Cu (space group Fm-3m), free-standing 5.01 nm thick (100) film, 28-atomic-layer-thick film; PBEsol on rescaled r2SCAN geometries (remark: this method missed its lab check on elements' work functions); work function: 4.64 eV
OH-terminated α-cristobalite SiO2(101) bearing 4.9 single Si–OH groups per square nanometer, Si atom (in C4H12NOSi; bonded to O, N and C, and to O of the surface) of the adsorbed product of the step O-SiMe2(NMe2)* + N2O → O-SiMe(NMe2)(OMe)* + N2 (earlier: SiMe2(NMe2)2 binds at O-H and loses NMe2 as HNMe2), surface coverage 0.61 nm⁻²; HSE06 ΔSCF on r2SCAN+rVV10 geometries (remark: its lab check passed, but had no case like this; the product may have lower forms); core-level Si 2p3/2 binding energy (from the vacuum level of the adsorbate-free surface, calibrated to one measured line): 107.75 eV; core-level Si 2p3/2 binding-energy shift (relative to the substrate's own line): -0.94 eV